Compound, Space group, Case, Theory, Magnetization M [Bohr magnetons per atom]
ReNdGe, P4/nmm, -, DFT-PBEsol, 1.14
ordered Zr₀.₅Ti₀.₅MnCo, Imm2, 1 + 1 superlattice, BLYP, 0.30